| Compound | Case | Theory | Remark | Bulk-to-segregation-site energy difference for the solute, substitutional in bulk NiAl as reference (negative = exothermic segregation) [eV] |
|---|---|---|---|---|
| Mn substituting for Al at the Σ3 (111)[11̄0] symmetric tilt grain boundary in NiAl with the CsCl structure | replacing Al at the most compressed boundary site, coverage of one solute atom per 0.57 nm² | r²SCAN | not checked against measurements | 0.05 |